Calculated properties

Al2 Cu1 Rh1(110) surface (space group P4/mmm), slab thickness = 8.4 Å by DFT (LDA) → DOS within ~0.2 eV of EF 0.433 states/eV per atom
thortveitite-type indium disilicate, N(O) (site 2 of 3), N doping level: 4.76% by HSE06@PBE → computed energy gap between occupied and unoccupied states 2.453 eV, net μ_spin per cell 1 μB, maximum spin magnetic moment on a single atom 0.265 μB
S6 Sn2 Zr1, two-dimensional crystal by WC → electron affinity χ 5.73 eV
Ge2 Ni1 Pd2 Ru1 (space group P4/nmm) by DFT-PBE → DOS within ~0.4 eV of EF 0.640 states/eV per atom
Ge2 Se3 Sn2 Te1 (space group Cm) by DFT-r2SCAN → cell volume per atom 27.1 Å³/atom
ordered Mg0.5Cd0.5F2 (space group P4/mmm) by DFT-HSE06 → computed largest spacing between adjacent energy levels near the Fermi level 6.120 eV, computed energy gap between occupied and unoccupied states 6.120 eV
C2 Cr1 Ti1 (space group R-3m), neutral Va(Cr), 28-atom supercell by DFT-PBEsol → DOS within ~0.4 eV of EF 0.492 states/eV per atom
C40 tantalum disilicide(0001) surface (space group P6422), slab thickness = 8.7 Å by vdW-DF2 (remark: doubtful: it includes the strain energy of another functional's geometry) → surface energy per unit area 1.88 J/m²
Ba1 Na2 S2(11-20) surface (space group P-3m1), slab thickness = 13.6 Å by DFT-PBE → IP 4.37 eV
Ir1 O4 Ti1 (space group Cmmm), neutral Va(Ir), 24-atom supercell by DFT (LDA) → average outward breathing displacement of the defect's nearest neighbours 0.171 Å, maximum displacement of a host atom from its unrelaxed position 0.254 Å
Ge6 Si1 (space group P1), Al(Ge) (site 1 of 12), sublattice concentration 1/24 by optB88-vdW (remark: doubtful: it includes the strain energy of another functional's geometry) → substitution energy 0.03 eV
MgBr2 (space group C2/m) by GW (G0W0@PBE) → computed energy gap 6.55 eV [experiment: MgBr2 (P-3m1): band gap 8.2 eV]